Simulation summary

| formula | symmetry | system | theory | result |
|---|---|---|---|---|
| Sr₄Mg₅La | P4/mmm | (110) surface, film 8.6 angstroms in thickness | r2SCAN | vacuum work function 2.85 eV |
| Mo₂VReS₈ | Cm | Sb_S defect (site 6 of 8), 1/16 substitution | vdW-DF-cx | density of states within about 0.4 eV of the Fermi energy 0.254 states/eV per atom |